{"formula": "tetragonal strontium titanate", "case": "Ag(Ti), in the q = -3 charge state", "xc": "r²SCAN", "remark": "such values missed their lab check, which had only other elements", "initial-state Sr 3d core-level binding energy shift relative to the pristine crystal for an atom 3.3 Å from the defect center [eV]": 0.15, "Sr 3d binding-energy shift from the defect-free crystal in the initial-state approximation (average of 2 atoms 3.4 Å from the defect center, 3rd highest shift of 3 distinct groups at that distance) [eV]": -0.05, "mean initial-state Sr 3d binding energy shift from the pristine crystal for 3 atoms at 3.4 Å from the defect centre, 2nd highest in value of 3 inequivalent sets there [eV]": 0.02, "strontium 3d initial-state chemical shift in binding energy, referenced to the perfect host and averaged over the 2 atoms in the highest-valued of 3 distinct sets located 3.4 Å from the centre of the defect [eV]": 0.09, "mean Ti 2p BE shift vs. defect-free bulk in the initial-state approximation (5 atoms 3.9 Å from the defect centre, lower-valued of 2 groups at this distance) [eV]": -0.60, "Ti 2p BE shift vs. defect-free bulk in the initial-state approximation (single atom 3.9 Å from the defect centre, higher-valued of 2 environments at this distance) [eV]": -0.55}